Simulation summary

When an N atom (bonded to 2 C and Zr, and to W of the surface; one of 2 alike) of intact adsorbed ZrCp(NMe2)3 on bare W(110) (coverage 0.88 per nm²) is calculated with RPBE ΔSCF on r2SCAN+rVV10 geometries (remark: not checked against measurements; partly dissociated, with a bond stretched by over 18%), the core-level N 1s binding-energy shift (relative to N bonded to 2 C and Zr in gaseous ZrCp(NMe2)3, a mean over 3 such atoms, after adding the adsorbate-free surface's work function) is 0.65 eV.
We ran PBEsol ΔSCF on r2SCAN+rVV10 geometries on an N atom (in C5H4N; bonded to 2 C, and to Pt of the surface) of reacted pyridine (split into C5H4N (on O and Pt) and H (on Pt)) on Pt(111)-(2×2) with 0.25 ML of O in fcc sites (coverage 0.94 per nm²) (remark: not checked against measurements; other products may be lower) and found that its core-level N 1s binding-energy shift (relative to N bonded to 2 C in gaseous pyridine, after adding the adsorbate-free surface's work function) is 0.00 eV.
When an N atom (in C6H19HfN3; bonded to 2 C and Hf) of reacted Hf(NMe2)4 (split into C6H19HfN3 (with H from the slab, on Hf and O) and C2H7N (with H from the slab, with no bond to the surface)) on hydroxylated m-HfO2(-111) surface with terminal OH, bridging OH and H2O coverages of 2.3, 2.3 and 2.3 nm⁻² (coverage 0.76 per nm²) is calculated with r2SCAN ΔSCF on r2SCAN+rVV10 geometries (remark: not checked against measurements; other products may be lower), the core-level N 1s binding-energy shift (relative to N bonded to 2 C and Hf in gaseous Hf(NMe2)4) is -0.53 eV, the initial-state part of the N 1s shift (relative to N bonded to 2 C and Hf in gaseous Hf(NMe2)4) is 0.45 eV and the final-state (screening) part of the N 1s shift (relative to N bonded to 2 C and Hf in gaseous Hf(NMe2)4) is -0.98 eV.
When an N atom (bonded to H and 2 C, and to Ga of the surface; donating an H bond to N) of intact adsorbed HNMe2 on clean GaN(10-10) slab (coverage 1.01 per nm²) is calculated with PBEsol ΔSCF on r2SCAN+rVV10 geometries (remark: not checked against measurements), the core-level N 1s binding-energy shift (relative to N bonded to H and 2 C in gaseous HNMe2) is 0.43 eV.
When an N atom (in C6H18N3Zr; bonded to 2 C and Zr; accepting an H bond from N; one of 3 alike) of the adsorbed product of the step N-H* + Zr(NMe2)4 → N-Zr(NMe2)3* + HNMe2 on (111) surface of TiN with a full NH overlayer where the next nitrogen layer would lie (coverage 1.08 per nm²) is calculated with r2SCAN ΔSCF on r2SCAN+rVV10 geometries (remark: not checked against measurements; an idealized termination; the product may have lower forms; the hole is probably overscreened in this small cell), the core-level N 1s binding-energy shift (relative to N bonded to 2 C and Zr in gaseous Zr(NMe2)4, after adding the adsorbate-free surface's work function) is -2.39 eV and the final-state (screening) part of the N 1s shift (relative to N bonded to 2 C and Zr in gaseous Zr(NMe2)4, after adding the adsorbate-free surface's work function) is -1.39 eV.
When an N atom (bonded to 2 C and Sn; N-C 1.37 to 1.46 Å, N-Sn 2.10 Å) of intact adsorbed Sn(NMe2)4 on beta-Si3N4 (0001) (clean surface) (coverage 0.67 per nm²) is calculated with HSE06 ΔSCF on r2SCAN+rVV10 geometries (remark: not checked against measurements; the surface is metastable, as it has a lower form), the core-level N 1s binding-energy shift (relative to N bonded to 2 C and Sn in gaseous Sn(NMe2)4) is 1.17 eV.
When an N atom (bonded to 1 B at 1.51 Å and 2 Si at 1.74 to 1.77 Å; bonded to the added B; 2.8 Å into the amorphous Si4O5N2 from the interface) at a Si dangling bond (backed by two N and one O) with B in place of the Si (charge 0; 4.0 Å into the amorphous Si4O5N2 from the interface) in a stack of Si4O5N2 layer on the (001) surface of silicon is calculated with HSE06 ΔSCF (remark: atoms' shifts narrowly missed their lab check; one small model of the interface), the core-level N 1s binding-energy shift (relative to the same atom without the defect) is 0.23 eV.
When an N atom (in C11H24N3Zr; bonded to H, 2 C and Zr; donating an H bond to O) of reacted ZrCp(NMe2)3 (turned into C11H24N3Zr (with H from the slab, on O)) on amorphous Al2O3 with 7.2 OH per nm² (coverage 0.45 per nm²) is calculated with PBEsol ΔSCF on r2SCAN+rVV10 geometries (remark: not checked against measurements; one small patch, and a learned potential made the glass; the surface is metastable, as it has a lower form; other products may be lower), the core-level N 1s binding-energy shift (relative to N bonded to 2 C and Zr in gaseous ZrCp(NMe2)3, a mean over 3 such atoms) is 1.81 eV.